Simulation summary

Formula, Case, Method, Remark, Electron-impact TICS at 8 eV [Å²], Electron-impact TICS at 10 eV [Å²], Electron-impact TICS at 12 eV [Å²], Electron-impact TICS at 15 eV [Å²], Electron-impact TICS at 20 eV [Å²], Electron-impact TICS at 30 eV [Å²]
gaseous Ta(NtBu)(NMe2)3, name: (tert-butylimido)tris(dimethylamido)tantalum, binary-encounter-Bethe (BEB) theory on G0W0 levels//ωB97X-D3(BJ), not checked against measurements, 0.0801, 1.48, 3.35, 8.09, 18.5, 33.1
gaseous TaO(OMe), name: methoxooxotantalum, binary-encounter-Bethe (BEB) theory on G0W0 levels//ωB97X-D3(BJ), not checked against measurements; spin-contaminated, 0.198, 0.890, 1.50, 2.99, 5.40, 8.62
gaseous W(CO)5(py), name: pentacarbonyl(pyridine)tungsten, binary-encounter-Bethe (BEB) theory on G0W0 levels//ωB97X-D3(BJ), not checked against measurements, 0.474, 1.86, 3.29, 5.89, 12.7, 23.3
gaseous TeMePh, name: methyl(phenyl)tellurium, binary-encounter-Bethe (BEB) theory on G0W0 levels//ωB97X-D3(BJ), not checked against measurements, 0.228, 1.17, 2.79, 5.66, 10.8, 17.7